First-principles data

formula, space group, functional, remark, mixing enthalpy with respect to F-43m CdS and F-43m CdSe [meV/atom]
cubic Cd4Se3S, P-43m, PBEsol+D3, -, 3.631
cubic Cd4SeS3, P-43m, WC, doubtful: it includes the strain energy of another functional's geometry, 4.408